Calculated properties

We ran r²SCAN on Mg4Hf2C in P-3m1 and found that its calculated density is 5.49 g/cm³, its E_hull (compound itself excluded from the hull) is 3 meV per atom, its cohesion energy is 4.24 eV atom⁻¹ and its D(EF) is 0.38 per eV per atom.